DFT results

[DFT-r2SCAN] hydrogen-terminated silicon (110) surface (one H per topmost atom) after uptake of 4.8 HCl per square nanometer, recoil ejection of Cl from the surface, PKA: outermost Cl with 1 Cl–Si bond to the surface, direction: outward normal, cell: 1.25 nm², temperature: 0 K: pre-kick Cl-Si surface-attachment bond length = 2.06 Å, net Bader charge of the kicked chlorine atom prior to recoil = -0.75 e